According to DFT-LDA, a two-dimensional crystal of SnBiSbTe4 (R3m) (2 layers) has a cleavage energy of 0.4 J/m2.